DFT-PBEsol gives TiCoPtAl (Pmma, no. 51) a heat of formation of -0.67 eV/atom.

rSCAN gives CsRb2Au3As2 (R-3m, no. 166) (remark: doubtful: it includes the strain energy of another functional's geometry) a heat of formation of -0.57 eV/atom.